Calculated properties

According to N12, the neutral V_O defect (3-fold site) in hexagonal RbAmCO₅ (space group No. 194) (supercell of 48 atoms) (remark: doubtful) has a near-Fermi-level density of states (DOS, window half-width ≈ 0.4 eV) of 0.441 states/eV per atom and a degree of spin polarisation around EF of 100 %.

According to OFR2, SrNiSnPb2 (space group I4mm) has a near-Fermi-level density of states (DOS, window half-width ≈ 0.4 eV) of 0.415 states/eV per atom.

At the r²SCAN+SOC level, the Mg_Sc defect (next to 9 Ag and 1 Au) in tetragonal Sc₂AuAg₃ (space group No. 99) (1 out of 8) shows a near-Fermi-level density of states (DOS, window half-width ≈ 0.4 eV) of 0.404 states/eV per atom.

At the r²SCAN level, the neutral v_Ti defect (12-fold site) in rhombohedral Ti₅V₈ (space group No. 166) (supercell of 52 atoms) shows a near-Fermi-level density of states (DOS, window half-width ≈ 0.4 eV) of 1.599 states/eV per atom.

According to r²SCAN+D3(BJ)-ATM, the Zr_La defect in tetragonal Ba₃Mg₄La (space group No. 123) (1 out of 4) has a near-Fermi-level density of states (DOS, window half-width ≈ 0.4 eV) of 0.921 states/eV per atom.

According to HSE, hexagonal CaYPd₄Al₂ (space group No. 187) has a near-Fermi-level density of states (DOS, window half-width ≈ 0.4 eV) of 0.418 states/eV per atom.

According to HSE, cubic MgIrRhAl (space group No. 216) (remark: doubtful) has a near-Fermi-level density of states (DOS, window half-width ≈ 0.4 eV) of 0.195 states/eV per atom.

At the GGA-PBEsol level, monoclinic ScPdNiSi₃ (space group No. 12) shows a near-Fermi-level density of states (DOS, window half-width ≈ 0.4 eV) of 0.380 states/eV per atom.

According to MS1, the neutral Ga_Mg defect in tetragonal MgScIr₄Ga₂ (space group No. 123) (supercell of 32 atoms) has a near-Fermi-level density of states (DOS, window half-width ≈ 0.4 eV) of 0.162 states/eV per atom.

According to GGA-PBEsol, the neutral V_Au defect (8-fold site) in rhombohedral Ca₄RhAu₃ (space group No. 166) (supercell of 32 atoms) has a near-Fermi-level density of states (DOS, window half-width ≈ 0.4 eV) of 0.470 states/eV per atom.

According to HSE, the neutral Mg_Au defect (3-fold site) in trigonal MgAuP (space group No. 156) (supercell of 24 atoms) has a near-Fermi-level density of states (DOS, window half-width ≈ 0.4 eV) of 0.150 states/eV per atom.

At the HSE level, the neutral V_Au defect in trigonal Pd₇Au₂ (space group No. 162) (supercell of 27 atoms) shows a near-Fermi-level density of states (DOS, window half-width ≈ 0.4 eV) of 1.069 states/eV per atom.